crystal & symmetry & case & functional & remark & result \\
\hline
NbAu$_{4}$ & R$\bar{3}$m & - & r²SCAN & - & lattice constant a 2.916 Å; lattice constant c 35.87 Å; density 16.61 g/cm³; mean distance to the nearest neighbour 2.896 Å; shortest distance between two atoms 2.883 Å \\
(11$\bar{2}$0) Pb$_{3}$SnO$_{6}$ surface & R$\bar{3}$ & 11.9 Å film & HSEsol & - & calculated smallest direct gap 1.919 eV \\
CdZn$_{4}$Se$_{2}$Te$_{3}$ & R3m & - & r²SCAN+SOC & doubtful: it includes the strain energy of another functional's geometry & formation energy -0.62 eV/atom \\
AgMnTiS4 & Imma & neutral Ti-on-Mn antisite, 28-atom cell & PBEsol+DMFT & - & largest lasting moment of a d shell in the paramagnet 3.893 μB; largest instantaneous moment of a d shell 4.022 μB \\
FeRhPd & P4/nmm & (110) surface, 3.8 Å film & PBEsol+SOC & doubtful & density of states within about 0.2 eV of the Fermi level 1.545 states/eV per atom \\
SrHfV$_{2}$O$_{8}$ & P$\bar{3}$m1 & neutral O monovacancy (1-fold site), 36-atom cell, from the pure elements & GGA-PBEsol & - & formation energy 4.72 eV \\
Sr2PdO4 & Pbam & (010) surface, 9.8 Å film & OFR2 & doubtful: it includes the strain energy of another functional's geometry & surface energy 1.60 J/m2 \\
Rb3LuF6 & C2/m & (010) surface, 13.1 Å film & rev-vdW-DF2 & - & ionization potential 6.50 eV \\